r²SCAN run on CuGa₂AsSe₂ (Cmc2₁, orthorhombic) finished: electron effective mass = 0.08 m_e